Calculated properties

Pt in Fm-3m, (001) surface, 11.9 Å film by EAM (force field) => surface energy 2.18 J/m² [observed: Pt (Fm-3m): mean surface energy 2.28 J/m² (at the melting point)]